Relaxed structures from a DFT study of the aqueous cleavage of the Ti-O bond of Ti(OH)3-OTi(OH)3 (a cluster model of TiO2) by HBr; 3 further explicit waters, its parts already together

They can include metastable forms and fragments. Learned potentials proposed many of the starting structures.

An intermediate (1 Br, 13 H, 10 O and 2 Ti atoms, singlet), relaxed in B3LYP-D4 in a continuum of water:
26
pbc="F F F"
O -2.161 -1.114 0.138
Ti -0.085 -1.544 0.514
O -0.122 -3.115 0.044
O 1.694 -1.294 1.2
O 0.348 -0.529 -1.171
Ti 1.269 1.23 -1.535
O 1.414 1.209 -3.17
O -0.328 2.146 -0.975
O -2.651 0.913 -1.44
Br 2.694 3.328 -0.942
O 2.839 0.216 -0.552
O -0.426 0.775 1.419
O -0.853 -1.916 2.515
H -2.391 -0.337 -0.466
H -1.815 1.44 -1.31
H 0.355 1.058 1.918
H 2.486 -0.4 0.181
H -0.396 3.109 -1.053
H -3.368 1.482 -1.12
H -0.811 -1.163 3.128
H -2.681 -1.871 -0.173
H 3.553 0.75 -0.168
H -0.48 1.4 0.656
H 2.221 -2.091 1.363
H 0.155 -1.016 -1.988
H -0.46 -2.669 2.987

The products' complex (1 Br, 13 H, 10 O and 2 Ti atoms, singlet), relaxed in B3LYP-D4 in a continuum of water:
26
pbc="F F F"
O 4.179 -0.326 -0.047
Ti 2.481 -0.176 0.629
O 2.933 -0.332 2.384
O 1.881 0.08 -1.467
O 1.364 -1.682 0.532
Ti -1.885 0.443 -1.104
O -1.145 -1.452 -0.271
O -3.092 1.852 -1.275
O -0.565 0.911 -1.993
Br -3.05 -1.173 -2.772
O -1.041 1.143 0.704
O 1.577 1.472 0.749
O -3.615 -0.224 0.595
H 4.415 -0.071 -0.953
H 2.354 -0.342 3.161
H 2.025 -0.696 -2.031
H -1.314 -2.228 -0.827
H 1.741 1.989 1.554
H -2.861 2.608 -1.836
H -1.292 0.693 1.526
H 1.364 -2.274 1.301
H -0.044 1.267 0.723
H 0.953 0.399 -1.669
H -3.906 0.516 1.15
H -0.187 -1.513 0.021
H -3.271 -0.884 1.217

The reactants' complex (1 Br, 13 H, 10 O and 2 Ti atoms, singlet), relaxed in B3LYP-D4 in a continuum of water:
26
pbc="F F F"
O -2.172 -0.176 -2.244
Ti -1.295 0.187 -0.692
O -0.739 0.189 1.399
O -1.604 1.957 -0.528
O 0.474 0.169 -1.206
Ti 2.172 0.653 -0.949
O 2.294 2.246 -0.105
O -3.178 -0.351 0.326
O 3.087 0.825 -2.524
Br 0.022 3.315 1.996
O 2.917 -0.697 0.091
O -1.022 -1.96 -0.353
O 0.953 -1.899 1.471
H -2.338 -1.054 -2.622
H -0.417 1.062 1.729
H -1.198 2.548 0.149
H 1.64 2.599 0.549
H -3.986 -0.01 -0.091
H 2.978 0.22 -3.276
H -3.22 -0.087 1.26
H 3.799 -0.618 0.489
H -0.065 -0.496 1.639
H -0.293 -2.163 0.288
H -1.812 -2.413 -0.016
H 1.227 -2.498 2.181
H 1.777 -1.549 1.041

The reactants' complex (1 Br, 13 H, 10 O and 2 Ti atoms, singlet), relaxed in B3LYP-D4 in a continuum of water:
26
pbc="F F F"
O -2.083 -0.708 -2.33
Ti -1.606 0.167 -0.809
O -1.15 0.885 1.231
O -2.542 1.7 -1.084
O 0.129 0.644 -1.214
Ti 1.812 0.547 -0.587
O 1.451 1.501 0.98
O -3.301 -0.638 0.305
O 1.789 -1.323 -0.427
Br -2.002 -1.808 3.047
O 2.791 1.306 -1.95
O -0.813 -1.689 -0.016
O 3.892 0.419 0.335
H -1.731 -1.568 -2.612
H -0.198 1.16 1.316
H -2.68 2.405 -0.432
H 2.119 1.714 1.649
H -4.007 0.013 0.455
H 2.507 -1.802 0.015
H -3.122 -1.052 1.187
H 2.368 1.523 -2.796
H -1.317 0.247 1.959
H 0.183 -1.711 -0.105
H -1.014 -1.905 0.923
H 3.961 -0.031 1.192
H 4.564 0.004 -0.232

An intermediate (1 Br, 13 H, 10 O and 2 Ti atoms, singlet), relaxed in B3LYP-D4 in a continuum of water:
26
pbc="F F F"
O 1.553 -0.591 -1.83
Ti 1.089 -1.351 -0.191
O -0.716 -2.066 -1.336
O 1.239 -3.173 0.117
O -0.052 -0.384 0.806
Ti -0.347 1.264 1.625
O 0.054 2.498 0.604
O 1.525 0.894 2.541
O -2.374 0.956 1.073
Br -1.191 2.191 3.827
O -2.24 0.186 -1.465
O 2.572 -0.777 0.817
O -0.087 1.673 -2.065
H 1.434 -1.098 -2.649
H -1.363 -1.32 -1.439
H 1.834 -3.486 0.816
H -2.982 0.292 -2.08
H 2.091 0.303 1.953
H -3.013 1.675 1.206
H 0.552 0.925 -2.056
H -1.196 -2.772 -0.876
H -2.444 0.674 0.111
H 3.492 -1.013 0.625
H 2.074 1.642 2.825
H -1.51 0.789 -1.79
H 0.007 2.07 -1.169

An intermediate (1 Br, 13 H, 10 O and 2 Ti atoms, singlet), relaxed in B3LYP-D4 in a continuum of water:
26
pbc="F F F"
O 2.53 0.597 -0.516
Ti -1.109 -1.616 0.136
O -2.644 -0.362 -0.932
O -1.879 -2.99 -0.826
O 0.024 -0.47 -0.75
Ti 0.482 1.246 -1.054
O 0.352 1.499 1.135
O 0.938 1.219 -2.817
O -1.253 1.932 -1.145
Br 1.585 3.694 -0.823
O 1.936 -0.591 1.834
O -1.981 -1.099 1.683
O 0.24 -2.557 1.009
H 2.529 0.112 0.349
H -3.537 -0.294 -0.562
H -1.541 -3.894 -0.73
H 3.178 1.314 -0.426
H 0.693 2.351 1.453
H -1.488 2.592 -1.816
H 0.038 -3.258 1.649
H -2.3 0.566 -1.032
H 0.873 0.799 1.604
H -2.795 -0.575 1.652
H 1.272 1.97 -3.332
H 1.395 -1.397 1.635
H 2.462 -0.788 2.624
